a-HfO2 (6.7 OH/nm²), reaction [C8H17S]* + HfCp(NMe2)3 → NMe2* + [C8H17S]Hf(C5H5)(NMe2)2 (HfCp(NMe2)3 = (cyclopentadienyl)tris(dimethylamido)hafnium) at a full inhibitor layer of 1-octanethiol (bound by OctSH + OH* → C8H17S* + H2O; 4.2 per nm²), less one molecule per cell,, surface cell area 1.19 nm², p = 10 Pa; transition-state theory on optB88-vdW//r2SCAN+rVV10 (remark: not checked against measurements; from a constrained structure, not a true saddle; one patch of a glass that a learned potential made; with estimated vibrations); Arrhenius activation energy Ea with the adsorbed state as initial state, T = 250 °C: 1.26 eV; base-10 logarithm of the unimolecular rate constant from the adsorbed state in s⁻¹ at 250 °C: -4.1; log10 kr (reverse reaction, kr in s⁻¹) at 250 °C: 4.6; log10 γ (γ = reaction probability per collision) at 250 °C: -12.6